Computed values

compound  system  theory  relaxation volume in charge state 0 [Å^3]  minimum dE_f/dε over defect orientations for biaxial tensile strain in the (001) plane, charge state 0 [meV/%]  upper bound over defect orientations of the formation energy change per unit tensile biaxial strain in the (001) plane, defect charge 0 [meV/%]  strain derivative of the defect formation energy for uniaxial stress along [110] (tensile strain positive), charge state 0, minimum over defect orientations [meV/%]  strain derivative of the defect formation energy for uniaxial stress along [110] (tensile strain positive), charge state 0, maximum over defect orientations [meV/%]
Si  Cl interstitial (Cl<sub>i</sub>), in its lowest form at each charge  DD-r2SCAN  18.7  -151  -142  -132  -4